Computed values

With PBEsol ΔSCF on r2SCAN+rVV10 geometries, we obtain for a surface Cu atom (bonded to 9 Cu, and to In of the adsorbate; level with the adsorbate-free surface's top heavy atom; one of 3 alike) beside reacted InMe3 (split into CH3In (on Cu) and 2 × CH3 (on Cu)) on bare Cu(111) (coverage 1.14 per nm²) (remark: its lab check passed, but had no case like this; other products may be lower) a Cu 2p3/2 binding energy (referenced to the Fermi level, calibrated to one measured line) of 932.90 eV and a Cu 2p3/2 chemical shift referenced to the substrate's own Cu 2p3/2 line of 0.08 eV.